formula & system & functional & remark & result \\
\hline
gaseous GeS2 & name: germanium disulfide & binary-encounter-Bethe (BEB) theory on G0W0 levels//ωB97X-D3(BJ) & this method missed its lab check & peak total electron-impact ionization cross section 11.1 Å² \\
V_N–H complex near the Si(001)/Si3N4 interface & in the amorphous Si3N4, 2.1 Å away from interface 1 & DFT-HSE06 & one site in one model; one charge is only metastable; the passivant doesn't stay bonded at the defect; the defect moves or rebonds away from this site; this method missed its lab check & transition level above valence band of Si (+2/+1) 1.20 eV \\
SiH(NMe2)3 adsorbed on bare Ta(110) & coverage 0.81 per nm², reacted: split into SiC6H18N3 (on Ta) and H (on Ta), 1 Si-H bond opened & rev-vdW-DF2 & the same calculation in r2SCAN+rVV10 missed its lab check; other products may be lower & reactive adsorption energy from the gas (negative if exothermic) -3.24 eV \\
SiH4 on iridium(111) with a Me-amd precoverage of 2.5 per nm² & 1.61 nm² cell, Me-amd: N,N'-dimethylacetamidinate & rev-vdW-DF2 & a pose with a barely broken bond is lower; an adsorbed state may be short-lived; only a state on top of the layer, and a chemisorbed one may have been missed; it may split as it lands & net Bader charge on the adsorbate -0.01 e; work function change on adsorption 0.10 eV; highest harmonic wavenumber of the adsorbate 2173 cm-1 \\
otherwise H-passivated Si(001)-(2×1) surface & band of the umbrella of CH3 bonded to Si (one mode per cell) at the reacting site after the step SiH3CH3(g) → SiH3* + CH3* (at the two atoms of one dimer (bare Si and bare Ge)), 2.4 nm² supercell & DFT-PBEsol & the product may have lower forms & harmonic wavenumber 1194 cm-1 \\
Al2O3/4H-SiC(0001) interface & O atom (bonded to 4 Al at 1.78 to 2.13 Å; 3.4 Å from the defect's centre; 5.1 Å into the amorphous Al2O3 from the interface at the C face (000-1) of 4H-SiC) at an O vacancy (charge +2; 5.3 Å into the amorphous Al2O3 from the interface at the C face (000-1) of 4H-SiC) in a stack & r2SCAN ΔSCF on HSE06 geometries & atoms' shifts narrowly missed their lab check; one small model of the interface; includes a wider rearrangement of the stack & core-level O 1s binding-energy shift (relative to the mean line inside the amorphous Al2O3 without the defect) 0.65 eV \\
amorphous In-Ga-Zn-O (In:Ga:Zn = 2:3:1) & Ga atom (neighbours O at 1.84, 1.85 and 1.85 Å; H at 1.61 Å; nearest metal Ga at 3.08 Å; 1.61 Å from the defect) at an O vacancy holding two H (charge 0; as two H on metals; the missing O was bonded to 1 In and 2 Ga; nearest metals Ga at 1.8 Å, In at 2.2 Å, Ga at 2.4 Å, Ga at 3.4 Å and Ga at 3.8 Å) & LAK ΔSCF on r2SCAN geometries & not checked against measurements; a learned potential made the glass & core-level Ga 2p binding-energy shift (relative to its element's mean in the defect-free film) -0.22 eV \\
a free-standing (100) film of 6 cation layers cut from β (C2/m) Ga2O3 & indexed on a 12.2 × 3.0 × 5.8 Å cell, 2×1 cell, bare, doped with 2 Mg for Ga and 1 O vacancy per 35 Å² cell, dopants in the middle layers & LDA on r2SCAN+rVV10 geometries & not checked against measurements & solution energy (taking up rock-salt MgO and giving off β-Ga2O3) 0.990 eV per Mg; magnitude of the change on doping in the vacuum-level step 0.14 eV \\